At the SevenNet-0+D3(BJ) (machine-learned potential) level, Cs at the Ba position (site 3 of 3) in Ba<sub>4</sub>Nb<sub>2</sub>O<sub>9</sub> (P6<sub>3</sub>/m) (site fraction 1/8) shows a substitutional energy of 3.41 eV.
According to optPBE-vdW, In at the Si position in β-strontium orthosilicate (site fraction 1/4) (remark: doubtful: it includes the strain energy of another functional's geometry) has a substitutional energy of 7.71 eV.
At the SevenNet-0 (machine-learned potential) level, Co at the Ga position (site 2 of 3) in ordered In<sub>1.5</sub>Ga<sub>1.5</sub>N<sub>2</sub>As (P3m1) (site fraction 1/9) shows a substitutional energy of 1.56 eV.
According to LDA, Cd at the Sn position in Pt<sub>3</sub>Sn<sub>4</sub>U<sub>3</sub> (I-43d) (site fraction 1/16) (remark: not the ground state; doubtful: it includes the strain energy of another functional's geometry) has a substitutional energy of 1.21 eV.
According to LDA, Hg substituting for B (next to 2 As and 2 Sb) in B5P2As2Sb (Imm2) (1 in 25) (remark: doubtful: it includes the strain energy of another functional's geometry) has a substitutional energy of 3.35 eV.
According to GGA-PBEsol, Sr substituting for Nb in D022 NbPd3 (I4/mmm) (1 in 9) has a substitutional energy of 0.93 eV.
At the HSE level, Ga at the Pb position (next to 4 S and 2 Se) in PbSSeSn (P2/m) (site fraction 1/8) (remark: doubtful: the cells may differ in a second way, such as a distortion that only some of them made, so their differences needn't come from the stated change) shows a substitutional energy of 0.70 eV.
According to GGA-PBEsol, Sn at the Ta position in rhombohedral Ba<sub>2</sub>BiO<sub>6</sub>Ta (site fraction 1/4) (remark: doubtful) has a substitutional energy of 5.74 eV.
According to GGA-PBEsol, S at the O position (site 1 of 2) in Na<sub>5</sub>O<sub>6</sub>Pu (C2/m) (site fraction 1/18) has a substitutional energy of 2.73 eV.
According to r2SCAN+D3(BJ), Se at the Te position (site 3 of 3) in ordered MoVS<sub>2.5</sub>Te<sub>1.5</sub> (Cm) (site fraction 1/6) has a substitutional energy of -0.87 eV.
At the PET-OMat-S (machine-learned potential) level, Al at the Ga position in Co<sub>2</sub>GaZr<sub>5</sub> (I4/mcm) (site fraction 1/4) shows a substitutional energy of 0.41 eV.
At the HSE level, Pd substituting for Cu in Pt3AgCu2Al2 (Pmmm) (1 in 8) shows a substitutional energy of -0.43 eV.